According to r2SCAN, a pair of W_Y and Y_W antisite defects in WY2O6 (space group P2_12_12_1) (charge: 0) has an antisite pair formation energy (nearby sites) of 2.76 eV. At the r2SCAN+U level, the Mg–V exchange defect in VMg3O4 (space group Cmmm) (charge: 0) shows an antisite pair formation energy (nearby sites) of 0.02 eV. At the r2SCAN level, a pair of Ge_Pd and Pd_Ge antisite defects in PdScGe (space group P-62m) (charge: 0) shows an antisite pair formation energy (nearby sites) of 1.48 eV. At the r2SCAN level, a pair of Al_B and B_Al antisite defects in Al7BN8 (space group Cm) (charge: 0) shows an antisite pair formation energy (nearby sites) of -0.96 eV.